First-principles data

| formula | symmetry | case | theory | remark | result |
|---|---|---|---|---|---|
| CeGa3B3 | No. 160 | - | MACE-MPA-0 (machine-learned potential) | - | energy of formation 0.14 eV/atom |
| PtPdZn2 | No. 47 | -1% biaxial strain in the (001) plane | WC | - | density of states at the Fermi level 0.195 states/eV per atom; mean Fermi velocity 11.43 10⁵ m/s; energy relative to the unstrained cell 2.767 meV/atom; mean in-plane stress, positive in tension -3.067 GPa |
| AgBiI4 | No. 74 | +4.5% shear strain between [100] and [001] | vdW-DF | doubtful | hole mass (harmonic mean over directions) 1.316 m_e |
| PtS2 | - | ultrathin sheet | DFT-PBE | - | ionization energy 6.36 eV |
| cubic perovskite PbTiO3 | - | - | DFT-PBEsol | - | calculated band gap 1.60 eV |
| Ga3In2PAs4 | No. 160 | - | PBE+D3(BJ) | doubtful: the cell isn't fully relaxed | volume 24.8 Å³/atom |
| ZnGeN2 | No. 187 | on the lattice of ZnSiN2 | DFT-PBE | - | mean distance to the nearest neighbour 1.932 Å; mean distance from the Ge site to its 5 nearest neighbours 2.012 Å |
| WMoO6 | No. 6 | - | revPBE | doubtful | hole mass (harmonic mean over directions) 1.734 m_e |